Calculated properties

low-cristobalite SiO2(101) (single-silanol coverage: 4.9 nm⁻²), band of the Mo-C stretch of C bonded to Mo and O (one mode per cell) at the reacting site after the step Mo(CO)6 → Mo(CO)5* + CO, 1.6 nm² surface cell
functional: r²SCAN+rVV10
remark: the product may have lower forms
average length of the bonds undergoing the stretching vibration: 1.965 Å
Cartesian IFC between the bonded atoms in the bond direction: 12.9 eV/Å²